At the r2SCAN ΔSCF on r2SCAN+rVV10 geometries level, a surface Hf atom (bonded to 6 O, and to O of the adsorbate; 1.6 Å below the adsorbate-free surface's top heavy atom) beside reacted HCOOH (split into CHO2 (on Hf) and H (on N)) on aminated monoclinic HfO2(001), with 3.8 bridging NH2 and 3.8 bridging OH per nm² (coverage 0.95 per nm²) (remark: its lab check passed, but had no case like this; the surface is metastable, as it has a lower form; its calibration, in a metal, may not carry over; other products may be lower; less sure for a transition metal in a compound) shows a Hf 4f7/2 binding energy (referenced to the vacuum level of the adsorbate-free surface, calibrated to one measured line) of 20.91 eV.